First-principles data

Compound & Functional & Remark & Hole barrier [eV] \\
\hline
crystalline Cu on amorphous Al2O3 with 2 O/nm² between them & r2SCAN with HSE06 band edges & a learned potential made the glass; doubtful & 3.353 \\
HfSiO$_{4}$–Sc$_{3}$Tl interface & r2SCAN with HSE06 band edges & a learned potential made the glass; doubtful & 5.154 \\
HfO$_{2}$–largely disordered Cd$_{3}$Ni interface, with 7 O/nm² at the interface & r2SCAN with HSE06 band edges & a learned potential made the glass; doubtful & 2.921 \\
amorphous Mg0.5Si0.5O1.09N0.27 on GaN & r2SCAN with hybrid band edges & a learned potential made the glass & 0.343 \\